Computed values

[rev-vdW-DF2] monoclinic Ca₃PdZn₈ (#12), sodium-on-calcium substitution (16-fold site), site fraction 1/9 (remark: doubtful: it includes the strain energy of another functional's geometry): ΔE_sub = 0.8 eV
[DFT-LDA] Ag3BiSe4 (Pmn21), Cl substituting for Se (site 1 of 3), 1 in 16 (remark: doubtful: it includes the strain energy of another functional's geometry): ΔE_sub = -1.4 eV
[HSE] Ta5CN4 (P-6m2), B substituting for N (site 2 of 2), 1 in 16: ΔE_sub = 3.5 eV
[AM05] minium (lead tetroxide), aluminum-on-lead substitution (3-fold site), site fraction 1/12 (remark: doubtful: it includes the strain energy of another functional's geometry): ΔE_sub = -2.9 eV
[r2SCAN+D4] tetragonal Mg₂HgZn₂Se₅ (#119), phosphorus-on-selenium substitution (next to 4 Mg), site fraction 1/25 (remark: doubtful: it includes the strain energy of another functional's geometry): ΔE_sub = 3.2 eV
[r²SCAN] orthorhombic barium titanium oxide, arsenic-on-titanium substitution, site fraction 1/6 (remark: doubtful): ΔE_sub = 7.4 eV
[HSE] tetragonal Cu₃AsSe₄ (#121), antimony-on-selenium substitution, site fraction 1/16: ΔE_sub = 1.3 eV
[r2SCAN+rVV10] trigonal InAl₄BAs₆ (#156), tin-on-indium substitution, site fraction 1/4 (remark: doubtful: it includes the strain energy of another functional's geometry): ΔE_sub = 1.0 eV